Calculated properties

When the magnesium–tungsten complex (Mg$_{\mathrm{Hf}}$–W$_{\mathrm{Hf}}$) in m-HfO$_{2}$ (charge +1, spin 1/2, about C1 symmetry, nucleus: Mg with 7 O at 2.01 to 2.41 Å, part of the defect, 2.16 Å from the atom with the most spin) is calculated with DD-PBE0 on HSE06 geometries (remark: this charge is never the stable one), the quadrupole coupling eQVzz/h of ²⁵Mg is 4.54 MHz and the net spin on the atom (in its Voronoi cell) is -0.003 electrons. When the lithium–nitrogen complex (Li$_{\mathrm{Mg}}$–N$_{\mathrm{O}}$) in MgO (Fm$\bar{3}$m, #225) (charge 0, spin 1, about C2v symmetry, nucleus: Mg with 5 O at 2.00 to 2.09 Å and 1 N at 2.25 Å, 2.25 Å from the atom with the most spin) is calculated with DD-PBE0 on HSE06 geometries, the quadrupole coupling eQVzz/h of ²⁵Mg is 4.64 MHz and the net spin on the atom (in its Voronoi cell) is 0.025 electrons.